When a free-standing (011) slab of polar orthorhombic (Pca21) Hf0.5Zr0.5O2 with 8 cation layers (polar axis c, Hf and Zr in alternate planes, with 1 × (O added as a peroxide) on each face per 37 Å² cell, faces named by its polarization as cut) is calculated with r²SCAN on r²SCAN+rVV10 geometries (remark: not checked against measurements), the energy of the parent bulk crystal relative to the bulk monoclinic (P21/c) phase is 54.6 meV per cation.